{"compound": "Sr3Al4Ge2", "space_group": "P-62m", "method": "r2SCAN", "magnitude of e²qQ/h at the Ge site [MHz]": 76.9, "frequency of the uppermost Ge NQR line [MHz]": 12.8}
{"compound": "NaAl(SO4)2", "space_group": "C2/m", "method": "r2SCAN", "magnitude of e²qQ/h at the Al site [MHz]": 2.73, "frequency of the uppermost Al NQR line [MHz]": 0.751, "principal component of the electric field gradient at the sulfur site [×10²¹ V/m²]": -3.40, "S quadrupolar asymmetry parameter η_Q": 0.28, "magnitude of e²qQ/h at the S site [MHz]": 5.70, "frequency of the uppermost S NQR line [MHz]": 2.89}
{"compound": "K2Na2P2S6", "space_group": "C2/m", "method": "r2SCAN+rVV10", "magnitude of e²qQ/h at the Na site [MHz]": 0.138, "frequency of the uppermost Na NQR line [MHz]": 0.069, "principal component of the electric field gradient at the phosphorus site [×10²¹ V/m²]": -0.56, "P quadrupolar asymmetry parameter η_Q": 0.52}
{"compound": "ZnTa2O6", "space_group": "P42/mnm", "method": "r2SCAN", "magnitude of e²qQ/h at the Ta site [MHz]": 752, "frequency of the uppermost Ta NQR line [MHz]": 158}
{"compound": "SrCaMgF6", "space_group": "P-31c", "method": "r2SCAN", "magnitude of e²qQ/h at the Ca site [MHz]": 2.79, "frequency of the uppermost Ca NQR line [MHz]": 0.597, "principal component of the electric field gradient at the magnesium site [×10²¹ V/m²]": 0.25, "Mg quadrupolar asymmetry parameter η_Q": 0.00, "magnitude of e²qQ/h at the Mg site [MHz]": 1.22, "frequency of the uppermost Mg NQR line [MHz]": 0.365}
{"compound": "LaMgPt4Ga2", "space_group": "R-3m", "method": "r2SCAN", "magnitude of e²qQ/h at the Mg site [MHz]": 0.943, "frequency of the uppermost Mg NQR line [MHz]": 0.283, "principal component of the electric field gradient at the gallium site [×10²¹ V/m²]": 6.01, "Ga quadrupolar asymmetry parameter η_Q": 0.00, "magnitude of e²qQ/h at the Ga site [MHz]": 24.8, "frequency of the uppermost Ga NQR line [MHz]": 12.4}
{"compound": "RbHSeO4", "space_group": "P212121", "method": "r2SCAN", "magnitude of e²qQ/h at the H site [MHz]": 0.158, "frequency of the uppermost H NQR line [MHz]": 0.125, "principal component of the electric field gradient at the selenium site [×10²¹ V/m²]": 10.2, "Se quadrupolar asymmetry parameter η_Q": 0.35}
{"compound": "KLi2VS4", "space_group": "Ama2", "method": "r2SCAN+rVV10", "magnitude of e²qQ/h at the V site [MHz]": 1.66, "frequency of the uppermost V NQR line [MHz]": 0.331}